Simulation summary

According to ωB97M-V//ωB97X-D3(BJ), gaseous HfH4 (name: hafnium tetrahydride) has an adiabatic electron affinity of 0.50 eV.
At the ωB97M-V//ωB97X-D3(BJ) level, gaseous Ru(NH2)(hfac)(CO) (name: amido(carbonyl)(hexafluoroacetylacetonato)ruthenium) (remark: not checked against measurements; a ground state's spin is unsure) shows an adiabatic electron affinity of 2.30 eV.
According to PBE0-D3(BJ)//ωB97X-D3(BJ), gaseous Cr(CO)4(PMe3) (name: tetracarbonyl(trimethylphosphine)chromium) (remark: not checked against measurements) has an adiabatic electron affinity of 1.59 eV and a first VDE of the corresponding monoanion of 1.99 eV.
According to B2GP-PLYP-D3(BJ)//ωB97X-D3(BJ), gaseous MgCp(NHtBu) (name: (tert-butylamido)(cyclopentadienyl)magnesium) (remark: not checked against measurements; the ion is at best metastable) has an adiabatic electron affinity of -0.08 eV and a first VDE of the corresponding monoanion of 0.52 eV.
According to PBE0-D3(BJ)//ωB97X-D3(BJ), gaseous TiH (name: titanium monohydride) has an adiabatic electron affinity of 0.57 eV.
At the B2GP-PLYP-D3(BJ)//ωB97X-D3(BJ) level, gaseous BCl(AsH3) (name: (arsine)chloroboron) (remark: not checked against measurements; the neutral has a lower form; this method's vertical and adiabatic electronic energies are in an impossible order, so at least one is poor) shows an adiabatic electron affinity (rearranged anion) of 3.18 eV.
According to ωB97M-V//ωB97X-D3(BJ), gaseous WF4(NiPr2) (name: (diisopropylamido)tetrafluorotungsten) (remark: not checked against measurements) has an adiabatic electron affinity of 1.55 eV.
At the ωB97M-V//ωB97X-D3(BJ) level, gaseous Fe(CO)4(PF3) (name: tetracarbonyl(trifluorophosphine)iron) (remark: not checked against measurements; the double hybrid and the other functionals disagree; the ion is at best metastable) shows an adiabatic electron affinity of 0.76 eV and a first VDE of the corresponding monoanion of 2.00 eV.
According to r2SCAN-D4//ωB97X-D3(BJ), gaseous MgH(NEt2) (name: (diethylamido)hydridomagnesium) (remark: not checked against measurements; the ion is at best metastable) has an adiabatic electron affinity of 0.25 eV and a first VDE of the corresponding monoanion of 1.01 eV.
At the ωB97M-V//ωB97X-D3(BJ) level, gaseous Cr(CO)3(CNMe) (name: tricarbonyl(methyl isocyanide)chromium) (remark: not checked against measurements) shows an adiabatic electron affinity of 1.10 eV.